{"formula": "Br₂Se₂V", "sg": "P1̄", "xc": "r2SCAN+rVV10", "density [g cm⁻³]": 4.44, "cohesive energy (E_coh) [eV per atom]": 3.40}
{"formula": "GeSi₁₅Zr₄₈", "sg": "P1", "xc": "DFT (r2SCAN)", "density [g cm⁻³]": 6.11, "E_hull (compound itself excluded from the hull) [meV/atom]": 23, "cohesive energy (E_coh) [eV per atom]": 6.02, "total density of states (TDOS) at E_F [per eV per atom]": 1.01}